First-principles data

optB88-vdW predicts that Hf5Fe4Cu in P4/mmm (remark: doubtful: it includes the strain energy of another functional's geometry) has a ΔH_f of -0.35 eV/atom.
DFT (r2SCAN) predicts that RuIrO4 in Pmn21 has a volume of 10.6 Å3/atom.
hybrid DFT (HSE06) predicts that FeCoPd4Ni5 in Cm (+3% biaxial strain in the (001) plane) has a net magnetic moment μ of 1.00 Bohr magnetons per atom.
DFT (r2SCAN) predicts that VSnTeS2Se in Cm (on the lattice of NbSnTeS2Se) has a net magnetic moment μ of 0.19 Bohr magnetons per atom.